First-principles data

crystal  space group  functional  result
Hf4CTe5  C2/m  r2SCAN  states at the Fermi level per eV per atom of its element (Hf 5d) 0.66; states at the Fermi level per eV per atom of its element (C 2p) 0.049; states at the Fermi level per eV per atom of its element (Te 5s) 0.005; states at the Fermi level per eV per atom of its element (Te 5p) 0.35
orthorhombic Sc$_{5}$Ga  Cmmm  r2SCAN  states at the Fermi level per eV per atom of its element (Sc 3d) 0.57; states at the Fermi level per eV per atom of its element (Ga 4s) 0.006; states at the Fermi level per eV per atom of its element (Ga 4p) 0.13
orthorhombic PdRhVS$_{4}$  Imma  r2SCAN  states at the Fermi level per eV per atom of its element (Pd 4d) 0.98; states at the Fermi level per eV per atom of its element (Rh 4d) 0.76; states at the Fermi level per eV per atom of its element (V 3d) 0.96; states at the Fermi level per eV per atom of its element (S 3p) 0.47
tetragonal Sc$_{3}$MgPd$_{12}$  P4/mmm  r2SCAN  states at the Fermi level per eV per atom of its element (Sc 3d) 0.41; states at the Fermi level per eV per atom of its element (Pd 4d) 0.64
Y6PTe5  C2/m  r²SCAN+rVV10  states at the Fermi level per eV per atom of its element (Y 4d) 0.85; states at the Fermi level per eV per atom of its element (P 3p) 0.021; states at the Fermi level per eV per atom of its element (Te 5s) 0.003; states at the Fermi level per eV per atom of its element (Te 5p) 0.060
orthorhombic ZrPd$_{5}$Pt$_{2}$  Pbam  r2SCAN  states at the Fermi level per eV per atom of its element (Zr 4d) 0.22; states at the Fermi level per eV per atom of its element (Pd 4d) 0.61; states at the Fermi level per eV per atom of its element (Pt 5d) 0.82
tetragonal Ba$_{8}$AgAu$_{5}$  I-4  r2SCAN  states at the Fermi level per eV per atom of its element (Ba 5d) 1.15; states at the Fermi level per eV per atom of its element (Ag 4d) 0.039; states at the Fermi level per eV per atom of its element (Au 5d) 0.051
orthorhombic La$_{4}$AsP$_{2}$  Cmcm  r²SCAN+rVV10  states at the Fermi level per eV per atom of its element (La 5d) 0.71; states at the Fermi level per eV per atom of its element (La 4f) 0.066; states at the Fermi level per eV per atom of its element (As 4s) 0.005; states at the Fermi level per eV per atom of its element (As 4p) 0.056; states at the Fermi level per eV per atom of its element (P 3p) 0.053